monoclinic CuAl7 (No. 12), -3.6% (001) biaxial strain; r2SCAN meta-GGA; maximum first-shell bond length around aluminum 2.858 Å; strain along the (001) plane normal 3.410 %
tetragonal GeBiSbSe4 (No. 119); DFT-LDA (remark: without LO-TO splitting); maximum zone-center phonon frequency (no LO-TO splitting) 136 cm^-1
In4C2TeSe (R3m); r2SCAN+D3(BJ); mean atomic volume 23.3 Å3/atom
1T-HfSe2 (P-3m1), -1.5% biaxial strain in the (0001) plane; HSE03; calculated band gap 0.52 eV [experimental value: unstrained HfSe2 (P-3m1): band gap = 1.1 eV]
theta-Al2O3; GLLB-SC; calculated lowest direct bandgap 8.020 eV [experimental value: Al2O3 (α, R-3c): band gap = 8.7 eV (single crystal)]
cubic LaMg (No. 221), lattice fixed to that of LaZn; DFT (PBEsol); average nearest-neighbour interatomic distance 3.192 Å; average distance from the Mg site to its 8 nearest neighbors 3.192 Å
trigonal ordered Ga0.75Al0.25P (No. 156); DFT (PBEsol); hole effective mass (harmonic mean over directions) 0.287 m_e
CdHgTe2 (P-4m2); PET-OMat-S (machine-learned potential); lowest zone-centre optic mode frequency (negative when imaginary) 26.49 cm^-1